Crystal & Case & Functional & Remark & Highest filled level relative to the wurtzite film's (aligned at the anions) [eV] & Lowest empty level relative to the wurtzite film's (aligned at the anions) [eV] \\
\hline
layered hexagonal (held flat) AlN with In on 16.7% of the cation sites & clamped to the wurtzite phase's (0001) plane at +3% biaxial strain, one quasi-random Al40In8N48 cell & HSE06 on r2SCAN+rVV10 geometries & not checked against measurements & 0.89 & 0.66 \\
La-doped layered hexagonal GaN (16.7% of cation sites, layers held flat) & clamped to the wurtzite phase's (0001) plane at +1% biaxial strain, one quasi-random Ga40La8N48 cell & HSE06 on r2SCAN+rVV10 geometries & not checked against measurements & 0.21 & -0.06 \\
layered hexagonal (held flat) GaN with Sc on 8.33% of the cation sites & clamped to the wurtzite phase's (0001) plane at +2% biaxial strain, one quasi-random Ga44Sc4N48 cell & HSE06 on r2SCAN+rVV10 geometries & not checked against measurements & 0.48 & 0.32 \\
ZnO, layered hexagonal structure, planar layers (constrained) & clamped to the wurtzite phase's (0001) plane at 0% biaxial strain & HSE06 on r2SCAN+rVV10 geometries & not checked against measurements & 0.20 & 0.50 \\
layered hexagonal (held flat) AlN with Gd on 33.3% of the cation sites & clamped to the wurtzite phase's (0001) plane at +1% biaxial strain, one quasi-random Al32Gd16N48 cell & HSE06 on r2SCAN+rVV10 geometries & not checked against measurements; 4f levels left out & 0.66 & -0.44 \\
B-doped layered hexagonal GaN (8.33% of cation sites, layers held flat) & clamped to the wurtzite phase's (0001) plane at 0% biaxial strain, one quasi-random Ga44B4N48 cell & HSE06 on r2SCAN+rVV10 geometries & not checked against measurements & -0.09 & -0.03 \\
layered hexagonal (held flat) AlN with B on 16.7% of the cation sites & clamped to the wurtzite phase's (0001) plane at +2% biaxial strain, one quasi-random Al40B8N48 cell & HSE06 on r2SCAN+rVV10 geometries & not checked against measurements & 0.77 & 0.01 \\
Ga-doped layered hexagonal Al₀.₆₇Sc₀.₃₃N (8.33% of cation sites, layers held flat) & clamped to the wurtzite phase's (0001) plane at -1% biaxial strain, one quasi-random Al28Sc16Ga4N48 cell & HSE06 on r2SCAN+rVV10 geometries & not checked against measurements & 1.52 & -0.61 \\